| Compound | Space group | Functional | K_0 [GPa] | observed |
|---|---|---|---|---|
| Ba4RbSb3O | I4/mcm, No. 140 | r2SCAN+rVV10 | 28 | - |
| IrMnNdSi2 | P4/nmm, No. 129 | DFT-r2SCAN | 115 | - |
| InNb4Ti | Cmmm, No. 65 | DFT-PBEsol | 156 | - |
| NdBi3 | I4/mmm | r2SCAN+rVV10 | 60 | - |
| Cd3Cs2Te4 | Ibam, No. 72 | DFT-PBEsol | 18 | - |
| As2O3 | P2_1, No. 4 | r2SCAN+rVV10 | 20 | As2O3 (amorphous): bulk modulus = 10.9 GPa |
| V8CuCa7O16 | C2/m, No. 12 | r2SCAN+U | 153 | - |
| Ta3Mo2Os | P-3m1 | DFT-r2SCAN | 266 | - |
| MoPt3Si4 | Pnma | DFT-r2SCAN | 204 | - |
| Cu4In3AlSe8 | P1 | r2SCAN+rVV10 | 67 | - |
| SnLaBa | I4/mmm, No. 139 | r2SCAN+rVV10 | 32 | - |
| Zr4HfO | C2/c, No. 15 | r2SCAN+rVV10 | 126 | - |